DFT results

With DFT-r2SCAN, we obtain for Cd_Al at the P core of the 30° Shockley partial dislocation in cubic aluminum phosphide (AlP) (F-43m) (Burgers vector 1/6⟨112⟩, line along ⟨110⟩, glide plane (111), core structure: glide set, with its core atoms paired along the line, one defect per 15.5 Å of line) a d<sub>NN</sub>(Cd) at the dislocation core, q = -1 of 2.54 Å, a Löwdin Q(Cd), core site, charge state -1 of 1.30 e, a distance of the lowest-energy site from the dislocation core centre, charge state -1 of 1.8 Å and a Voronoi excess volume, before segregation, of its most favourable core site at charge -1 of 8.7 %.
With DFT-r2SCAN, we obtain for Cd_B at the B core of the 90° Shockley partial dislocation in cubic BAs (F-43m) (Burgers vector 1/6⟨112⟩, line along ⟨110⟩, glide plane (111), core structure: glide set, with the double-period reconstruction, one defect per 13.5 Å of line) a shortest interatomic distance from Cd in the bulk crystal (charge state -1) of 2.39 Å and a Lowdin charge of Cd, bulk defect in charge state -1 of 1.34 e.